Calculated properties

| Compound | Symmetry | Theory | Magnetization M [μB per atom] |
|---|---|---|---|
| CuPbF6 | P-3 | DFT (LDA) | 0.05 |